| formula | space group | system | functional | remark | zero-field splitting D (spin-spin part only) [MHz] | size of the zero-field splitting E (spin-spin part only) [MHz] |
|---|---|---|---|---|---|---|
| 4H-SiC | P63mc | Mg on Si's site next to Mg on Si's site, 4H polytype, charge +1, spin 5/2, on the hexagonal site of Si and the quasi-cubic site of Si, about Cs symmetry | HSE06 | such values missed their lab check; not corrected for spin contamination; values under 150 MHz may be the supercell's | -218 | 41 |
| C (carbon) | No. 227 | Li_{C} defect, charge -1, spin 1, about Cs symmetry | PBEsol on HSE06 geometries | such values missed their lab check; not corrected for spin contamination | 1691 | 455 |